Computed values

r²SCAN gives Rb₅(AsO₄)(ClO₄)₂ (space group R3m) an electronic permittivity by r2SCAN of 2.32.